Simulation summary

HSE06 run on Zn₃PbCd₆S₂Te₈ in P1, No. 1 finished: density = 5.608 g/cm3, average nearest-neighbor distance ⟨dNN⟩ = 2.639 Å, lattice constant a = 7.708 Å, cell parameter along the b axis = 7.725 Å, c lattice constant = 11.99 Å, average distance from the Pb site to its first coordination shell = 2.919 Å
HSE06 run on LaSeI in Pnma (remark: doubtful: the result may have an error that comes from the set-up or the analysis) finished: density = 4.294 g/cm3, c lattice constant = 14.54 Å, mean distance d_avg of the 12 nearest atoms from the I site = 4.225 Å
r²SCAN run on Ca₂As₂O₇ in P-1, No. 2 finished: density = 3.562 g/cm3, average nearest-neighbor distance ⟨dNN⟩ = 1.801 Å, lattice constant a = 4.916 Å, cell parameter along the b axis = 5.858 Å, c lattice constant = 11.59 Å, average distance from the Ca site to its first coordination shell = 2.345 Å
r2SCAN+D3(BJ) run on NbSSe in P3m1, No. 156 finished: density = 5.458 g/cm3, average nearest-neighbor distance ⟨dNN⟩ = 2.526 Å, lattice constant a = 3.392 Å, c lattice constant = 18.68 Å, mean distance d_avg of the 6 nearest atoms from the Nb site = 2.534 Å
r2SCAN+rVV10 run on Al2Ga5N4As3 in Imm2 finished: density = 5.290 g/cm3, average nearest-neighbor distance ⟨dNN⟩ = 2.082 Å, lattice constant a = 3.508 Å, cell parameter along the b axis = 3.552 Å, c lattice constant = 34.44 Å, mean distance d_avg of the 2 nearest atoms from the Ga site = 2.040 Å
r²SCAN run on Y₃Sb₂Bi in P-3m1, No. 164 finished: density = 6.531 g/cm3, average nearest-neighbor distance ⟨dNN⟩ = 3.115 Å, lattice constant a = 4.413 Å, c lattice constant = 21.68 Å, mean distance d_avg of the 6 nearest atoms from the Sb site = 3.110 Å
r2SCAN+rVV10 run on TiVMn2S8 in P1 finished: density = 3.493 g/cm3, average nearest-neighbor distance ⟨dNN⟩ = 2.322 Å, lattice constant a = 6.634 Å, cell parameter along the b axis = 6.692 Å, c lattice constant = 10.51 Å
PBEsol run on Pd₄Sn₂BiSb in F222, No. 22 finished: density = 10.05 g/cm3, average nearest-neighbor distance ⟨dNN⟩ = 2.709 Å, lattice constant a = 6.911 Å, cell parameter along the b axis = 8.574 Å, c lattice constant = 11.09 Å, mean distance d_avg of the 6 nearest atoms from the Pd site = 2.760 Å
PBEsol run on Fe₂Co in Cmcm, No. 63 finished: density = 8.602 g/cm3, average nearest-neighbor distance ⟨dNN⟩ = 2.417 Å, lattice constant a = 3.954 Å, cell parameter along the b axis = 11.92 Å, c lattice constant = 2.795 Å, mean distance d_avg of the 12 nearest atoms from the Co site = 2.550 Å
r²SCAN run on Au2Sn3Pb in Pn-3m finished: density = 10.18 g/cm3, average nearest-neighbor distance ⟨dNN⟩ = 2.938 Å, lattice constant a = 6.784 Å, mean distance d_avg of the 8 nearest atoms from the Au site = 2.938 Å
HSE06 run on Cs₂NaIrCl₆ in Fm-3m, No. 225 finished: density = 4.104 g/cm3, average nearest-neighbor distance ⟨dNN⟩ = 2.674 Å, lattice constant a = 10.39 Å, mean distance d_avg of the 6 nearest atoms from the Na site = 2.833 Å
r²SCAN run on Mo₃Co₂Cu₃ in R32, No. 155 (remark: doubtful: a missing or small moment may come from starting with too little spin, or none) finished: density = 9.517 g/cm3, average nearest-neighbor distance ⟨dNN⟩ = 2.459 Å, lattice constant a = 6.921 Å, c lattice constant = 7.525 Å, mean distance d_avg of the 12 nearest atoms from the Co site = 2.654 Å
r2SCAN+D3(BJ) run on La₂SbBr₂ in P-3m1, No. 164 finished: density = 5.348 g/cm3, average nearest-neighbor distance ⟨dNN⟩ = 3.120 Å, lattice constant a = 4.480 Å, c lattice constant = 9.990 Å, mean distance d_avg of the 6 nearest atoms from the Sb site = 3.169 Å
r²SCAN run on Zn₂LiGaSe₄ in Amm2, No. 38 finished: density = 4.740 g/cm3, average nearest-neighbor distance ⟨dNN⟩ = 2.390 Å, lattice constant a = 3.993 Å, cell parameter along the b axis = 8.092 Å, c lattice constant = 11.35 Å, mean distance d_avg of the 4 nearest atoms from the Li site = 2.438 Å
HSE06 run on AsGaCl6 in R-3 finished: density = 3.244 g/cm3, average nearest-neighbor distance ⟨dNN⟩ = 2.399 Å, lattice constant a = 6.172 Å, c lattice constant = 16.64 Å, mean distance d_avg of the 6 nearest atoms from the As site = 2.503 Å
HSE06 run on CaPb₂Se₃ in I4/mmm, No. 139 finished: density = 6.719 g/cm3, average nearest-neighbor distance ⟨dNN⟩ = 3.002 Å, lattice constant a = 4.318 Å, c lattice constant = 18.33 Å, mean distance d_avg of the 6 nearest atoms from the Se site = 3.054 Å
r²SCAN run on NbW₂CoAl₂ in Pmma, No. 51 finished: density = 10.79 g/cm3, average nearest-neighbor distance ⟨dNN⟩ = 2.576 Å, lattice constant a = 4.171 Å, cell parameter along the b axis = 3.422 Å, c lattice constant = 12.37 Å, mean distance d_avg of the 14 nearest atoms from the W site = 2.911 Å
PBEsol run on FeTl2 in I41/amd finished: density = 11.32 g/cm3, average nearest-neighbor distance ⟨dNN⟩ = 2.634 Å, lattice constant a = 5.249 Å, c lattice constant = 9.898 Å, mean distance d_avg of the 10 nearest atoms from the Tl site = 3.277 Å
PBEsol run on CdHgZn2Te4 in Pm finished: density = 6.393 g/cm3, average nearest-neighbor distance ⟨dNN⟩ = 2.671 Å, lattice constant a = 6.278 Å, cell parameter along the b axis = 4.433 Å, c lattice constant = 8.904 Å, lattice angle β of the conventional cell = 90.03 °
r²SCAN run on Fe₂Co₄AlZn in P4/nmm, No. 129 finished: density = 8.045 g/cm3, average nearest-neighbor distance ⟨dNN⟩ = 2.443 Å, lattice constant a = 4.010 Å, c lattice constant = 11.29 Å, mean distance d_avg of the 8 nearest atoms from the Zn site = 2.457 Å
HSE06 run on RaSnCl₆ in R-3, No. 148 finished: density = 4.096 g/cm3, average nearest-neighbor distance ⟨dNN⟩ = 2.558 Å, lattice constant a = 9.615 Å, c lattice constant = 8.469 Å, average distance from the Cl site to its first coordination shell = 2.441 Å
r²SCAN run on Zr2TiGa3 in P4/mmm finished: density = 6.821 g/cm3, average nearest-neighbor distance ⟨dNN⟩ = 2.771 Å, lattice constant a = 3.518 Å, c lattice constant = 8.644 Å, average distance from the Ga site to its first coordination shell = 3.012 Å
r²SCAN run on Ir₂Te in P6₃/mmc, No. 194 finished: density = 15.23 g/cm3, average nearest-neighbor distance ⟨dNN⟩ = 2.667 Å, lattice constant a = 4.035 Å, c lattice constant = 7.922 Å, mean distance d_avg of the 7 nearest atoms from the Ir site = 2.674 Å
r²SCAN run on Ag₃BiO₄ in I-42m, No. 121 finished: density = 7.177 g/cm3, average nearest-neighbor distance ⟨dNN⟩ = 2.143 Å, lattice constant a = 5.147 Å, c lattice constant = 10.42 Å, mean distance d_avg of the 4 nearest atoms from the Bi site = 2.043 Å